First-principles data

| formula | symmetry | system | theory | shortest Ag–Se bond length, q = 0 [angstrom] | magnitude of the Ag displacement from its lattice site for defect charge 0 [angstrom] | shortest Ag–Se bond length, q = -1 [angstrom] | magnitude of the Ag displacement from its lattice site for defect charge -1 [angstrom] |
|---|---|---|---|---|---|---|---|
| ordered Mg<sub>0.125</sub>Zn<sub>0.875</sub>Se | F-43m | Ag<sub>Zn</sub> center, chemically ordered alloy, 4b site, 4 Se neighbors, mean bond length 2.47 Å | DD-RSH-CAM | 2.58 | 0.02 | 2.58 | 0.04 |